| compound | space group | functional | result |
|---|---|---|---|
| Ti4Ta2Nb2Mo | P-1, triclinic | r2SCAN | permittivity at 633 nm (ε1) -3.8; permittivity at 633 nm (ε2) 16 |
| Pd6AuZn | C2/m | r2SCAN | reflectance (450 nm) 57 %; reflectance (550 nm) 63 %; reflectance (633 nm) 66 %; reflectance (650 nm) 67 % |